Computed values

| formula | symmetry | system | functional | remark | result |
|---|---|---|---|---|---|
| γ-CuTi | - | - | PBE | - | electronic DOS in a window of about ±0.2 eV centered on the Fermi energy 0.594 states/eV per atom; average v_F 3.778 10⁵ m/s |
| Ca3Sr | Pm-3m | - | r²SCAN | - | K_0 16 GPa |
| titanium orthosilicate | #51 | under biaxial strain of +2.25% in the (001) plane, other dimensions fixed | rigid-ion Morse (force field) | - | strain energy 13.67 meV per atom; avg. in-plane stress (+ = tension) 4.663 GPa |
| Sr2BaSb2 | #36 | - | PBEsol | - | average volume per atom 38.9 A^3/atom |
| Sn3CuAu2 | #12 | -2% [010] uniaxial strain | PBEsol | - | maximum distance from Cu to its first-shell neighbors 2.745 Å; mean transverse normal strain 0.817 % |
| TiV2NbO8 | Pm | +3% uniaxial strain along [001] | PBEsol | - | average volume per atom 16.5 A^3/atom |
| BaMgF2Cl2 | Cm | - | r²SCAN | - | average volume per atom 21.2 A^3/atom |
| YScInN3 | Imm2 | -2.4% biaxial strain in the (001) plane | GW (G0W0@PBE) | - | calculated E_g^dir 2.068 eV |
| Bi3SbSeTe5 | Cm | - | PBE+D3(BJ) | doubtful: the gap is so narrow that the bands may be crossed or inverted | calculated energy gap 0.10 eV |
| NbSeTe | - | two-dimensional crystal, biaxial strain ε_∥ = +2% | r²SCAN | - | work function 5.38 eV |
| HfBaN2 | #160 | - | PBE | doubtful | harmonic mean of the directional hole effective masses 1.520 m0 |
| Bi2FeAlO6 | C2/m | at 8 GPa | PBE | doubtful | magnetic moment 0.18 μB per atom |
| Sr2CP2Cl2 | #12 | -2% isotropic strain within the (001) plane | PBE | doubtful | average electron effective mass 2.65 m0 |
| PdCo3 | #12 | ferromagnetically ordered | PBEsol | - | magnetic moment 1.35 μB per atom |
| PbCsF2I | #47 | - | RPBE | - | average electron effective mass 0.55 m0 |
| tetragonal potassium hexafluoroantimonate | #132 | at a pressure of 10 GPa | PBEsol | - | average electron effective mass 0.85 m0 |
| La2Ti2O7 | Cmc21 | +3.6% shear strain between [010] and [100] | r²SCAN | - | average electron effective mass 1.60 m0 |
| Ga3Ru2 | #194 | - | PW91 | - | electronic DOS in a window of about ±0.2 eV centered on the Fermi energy 0.484 states/eV per atom |
| Al2PAs | #46 | - | HSE06 | doubtful: it includes the strain energy of another functional's geometry | energy relative to the R3m ordering -0.764 meV per atom |
| TaNbO5 | Pm | -1% uniaxial strain along [001] | PBEsol | - | calculated energy gap 1.82 eV |
| Al2NiRu | #123 | under biaxial strain of +3% in the (001) plane, other dimensions fixed | PBEsol | without LO-TO splitting | ω_max(Γ) 377 1/cm |
| Sr2HfFeO6 | Fm-3m | - | LDA | - | magnetic moment 0.20 μB per atom |
| Zr5CN4 | #166 | - | PET-OMat-S (machine-learned potential) | - | frequency of the lowest Γ-point optical mode (negative values denote imaginary frequencies) 97.96 1/cm |
| vanadium pentoxide | #139 | cell parameters taken from Ta2O5 | optB88-vdW | - | magnetic moment 0.00 μB per atom |